With r2SCAN, we obtain for Sr3Pd2Cu [P-3m1] a density of 5.80 g/cm³, an energy above competing phases of 105 meV/atom, a cohesive energy of 3.26 eV/atom and a states at Fermi level of 0.36 per eV per atom.